Computed values

Within r2SCAN, Cs substituting for Ba (9-fold site) in Ba4Zr3O10 in I4/mmm (1 in 8) is found to have a lattice constant a of 4.203 Å, a lattice constant c of 30.70 Å, a mean distance from the doped site to its 9 nearest neighbours of 2.988 Å and a change in volume per atom of 1.370 %.
A bismuth dopant on a selenium site (Bi_Se) (site 7 of 10) in ZrSnPt3Se10 in P3m1 (site fraction 1/30) was studied in HSE06+D3(BJ), where its density of states within about 0.4 eV of the Fermi level equals 0.129 states/eV per atom.
A (001) film of Fe2Co (about 12 Å thick ({110} on the underlying cubic axes), with Ru for the outermost Fe) was studied in vdW-DF-C09, where its work function equals 5.40 eV.
Within r²SCAN+SOC, the (11-20) surface of BaLaPd2P2 in P-3m1 (8.4 Å film) is found to have a work function of 3.46 eV.
Fe substituting for Bi in Cu2InBi2Se2O4 in I4/mmm (1 in 8) was studied in rVV10, where its substitution energy equals 0.63 eV.
A neutral H interstitial in ZrV4Ru5 in P4/mmm (40-atom cell) was studied in PBEsol, where its density of states within about 0.4 eV of the Fermi level equals 1.091 states/eV per atom.
Within LAK, B2 PdAl in Pm-3m is found to have a density of states within about 0.4 eV of the Fermi level of 0.312 states/eV per atom.
As measured, undoped CdS (wurtzite, zincblende) has a band gap of 2.42 eV (300 K, direct). Within r²SCAN+rVV10, a chromium dopant on a cadmium site (Cr_Cd) in B1 CdS (site fraction 1/27) (remark: doubtful: the moment doesn't fit the electron count, so bands are partly filled on this k-mesh) is found to have a computed widest gap near the Fermi level of 0.738 eV and a computed gap between filled and empty levels of 0.000 eV.
a NbCo6Al5(010) slab in Cmmm (18.3-Å-thick slab) was studied in PBEsol, where its net moment equals 0.00 μB/atom.
Within r2SCAN, NbRhCo2 in P4/mmm is found to have a lattice constant a of 3.716 Å and a lattice constant c of 3.669 Å.
a Co2Pt3Ni(0001) slab in P-3m1 (6.4-Å-thick slab) was studied in PBEsol+SOC (remark: doubtful), where its density of states within about 0.2 eV of the Fermi level equals 1.289 states/eV per atom.
Rb2FeSe2O6 in R-3m was studied in PBEsol, where its largest spin moment on one atom equals 3.493 μB.
A neutral vacant titanium site (Va_Ti) (site 2 of 2) in NaLaTi2O6 in R3 (40-atom simulation cell, with respect to the elemental phases) was studied in rSCAN (remark: doubtful: it includes the strain energy of another functional's geometry), where its defect formation energy equals 16.12 eV.
an ilmenite-type ZnTiO3(10-11) slab in R-3 (4.2-Å-thick slab) was studied in PBEsol, where its ionization energy equals 6.33 eV.
ZnTaF6 in Immm was studied in BEEF-vdW (remark: doubtful: the average over energy may be far from the value at the Fermi level itself, and can even change the other way), where its density of states within about 0.4 eV of the Fermi level equals 1.035 states/eV per atom.
CaWO4 in I41/a was studied in HISS, where its computed smallest direct gap equals 6.614 eV.
a ZrTiAs2Te2(100) slab in Imm2 (5.4-Å-thick slab) was studied in PBEsol, where its density of states within about 0.2 eV of the Fermi level equals 0.622 states/eV per atom.
SnSiO4 in P63 was studied in DD-RSH-CAM, where its computed band gap equals 8.19 eV.
The (100) surface of CuAsSe in Pnma (5.8 Å film) was studied in r2SCAN, where its density of states within about 0.2 eV of the Fermi level equals 0.092 states/eV per atom.
AgPS in Pnma was studied in HISS, where its computed band gap equals 1.24 eV.
The (311) surface of Mn3Ge in Pm-3m (5.4 Å film) was studied in PET-OMat-S (machine-learned potential), where its surface energy equals 2.08 J/m2.
A tellurium dopant on a selenium site (Te_Se) in Mg3ZnSe4 in P-43m (x_Te = 6.25%) was studied in HSE06, where its lattice constant a equals 5.922 Å, its mean distance from the doped site to its 4 nearest neighbours equals 2.717 Å and its change in volume per atom equals 1.535 %.
Within rev-vdW-DF2, a ZrW4Mo5(101) slab in P4/mmm (12.4-Å-thick slab) (remark: doubtful: it includes the strain energy of another functional's geometry) is found to have a surface energy of 3.56 J/m2.
Within PBEsol, LiCr2IO6 in R3 (remark: doubtful) is found to have a computed band gap of 0.79 eV.